Simulation summary

r²SCAN+rVV10 predicts that amorphous SiBaGeOx (Si:Ba:Ge = 73:17:10) (remark: a learned potential made the glass) has a gravimetric density of 3.115 g/cc, a modulus of elasticity in tension of 52.8 GPa, an average number of nearest neighbors per cation of 4.59, an avg. bond length of 1.963 angstrom and a ΔEf of -2.91 eV per atom.
r²SCAN+rVV10 predicts that amorphous InSnAlHfOx (In:Sn:Al:Hf = 38:24:21:17) (remark: a learned potential made the glass) has a gravimetric density of 6.612 g/cc, a modulus of elasticity in tension of 129 GPa, an average number of nearest neighbors per cation of 5.64, an avg. bond length of 2.065 angstrom and a ΔEf of -2.41 eV per atom.
r²SCAN with HSE06's shift predicts that amorphous Si–Te–Se (14 at.% Si, 53 at.% Te and 33 at.% Se) (remark: a learned potential made the glass; this method failed a lab check: Tauc gap, between like materials) has a theoretical optical band gap Eg from the Tauc plot of 0.883 eV.
r²SCAN+D3 gives amorphous Ge–As–Se–S (24 at.% Ge, 24 at.% As, 7.8 at.% Se and 44.2 at.% S) (remark: a learned potential made the glass) a formation energy E_f of -0.150 eV per atom.
r²SCAN with HSE06's shift gives amorphous Si-Al-O-N (cation ratio Si:Al = 92:8, N/(N+O) = 0.82) (remark: a learned potential made the glass) a theoretical optical band gap Eg from the Tauc plot of 4.69 eV and a n (λ = 633 nm) of 1.957.
HSE06 hybrid DFT predicts that amorphous Ge–S (18 at.% Ge and 82 at.% S) (remark: a learned potential made the glass) has a theoretical band gap Eg excluding band-tail states of 3.22 eV.
r2SCAN meta-GGA gives amorphous Mo58Ti16P14Nb12 (remark: a learned potential made the glass) a gravimetric density of 8.250 g/cc, an average coordination number of 12.6, an avg. bond length of 2.858 angstrom and a ΔEf of -0.110 eV per atom.
r2SCAN meta-GGA gives amorphous In78Sn22 oxide (remark: a learned potential made the glass) a low-frequency dielectric constant of 15.6.
r²SCAN+rVV10 gives amorphous Ge–Te–Se (34 at.% Ge, 21 at.% Te and 45 at.% Se) (remark: a learned potential made the glass) a gravimetric density of 4.709 g/cc, a modulus of elasticity in tension of 19.8 GPa, an average coordination number of 2.68, an avg. bond length of 2.469 angstrom and a ΔEf of -0.117 eV per atom.
r²SCAN with HSE06's shift predicts that amorphous In–As–Se (8 at.% In, 49 at.% As and 43 at.% Se) (remark: a learned potential made the glass; this method failed a lab check: Tauc gap, between like materials) has a theoretical optical band gap Eg from the Tauc plot of 1.24 eV.
r²SCAN with HSE06's shift gives amorphous InSnZnHfOx (In:Sn:Zn:Hf = 31:29:21:19) (remark: a learned potential made the glass) a n (λ = 633 nm) of 2.068.
r2SCAN meta-GGA predicts that amorphous In-Sn-Ga-O (cation ratio In:Sn:Ga = 39:39:22) (remark: a learned potential made the glass) has a low-frequency dielectric constant of 15.1.
r²SCAN+rVV10 predicts that amorphous TaWOx (Ta:W = 67:33) (remark: a learned potential made the glass) has a gravimetric density of 6.607 g/cc, a modulus of elasticity in tension of 64.7 GPa, an average number of nearest neighbors per cation of 5.40, an avg. bond length of 1.922 angstrom and a ΔEf of -2.72 eV per atom.
r2SCAN meta-GGA gives amorphous zirconium silicon oxide (Zr0.62Si0.38O2) (remark: a learned potential made the glass) a low-frequency dielectric constant of 13.9.
r²SCAN+rVV10 gives amorphous Si-Al-Zr-B-O-N (cation ratio Si:Al:Zr:B = 57:26:11:6, N/(N+O) = 0.45) (remark: a learned potential made the glass) a gravimetric density of 3.138 g/cc, a modulus of elasticity in tension of 153 GPa, an average number of nearest neighbors per cation of 4.20, an avg. bond length of 1.783 angstrom and a ΔEf of -2.14 eV per atom.
r²SCAN+rVV10 gives amorphous Sb–Se–S (23 at.% Sb, 37 at.% Se and 40 at.% S) (remark: a learned potential made the glass) a gravimetric density of 4.052 g/cc, a modulus of elasticity in tension of 15.9 GPa, an avg. bond length of 2.440 angstrom and a ΔEf of -0.0433 eV per atom.